First-principles data

CdHg$_{2}$Se$_{4}$Sn (110) surface (#31), 11.4 Å film by HSE12s -> valence band maximum below the vacuum level 5.35 eV